Simulation summary

AlN (10-10) slab with every top Al bonded to one NH2 and every top N to one H, after swapping 2.2 NH2/nm² for Br (0.93 nm² cell) was studied in r2SCAN+rVV10, where its total number of ruptured back bonds in the cell equals 0.

Within r2SCAN+rVV10, initially bare Nb(110), after adsorbing 13.0 F per nm² (0.92 nm² cell) is found to have a total number of ruptured back bonds in the cell of 0.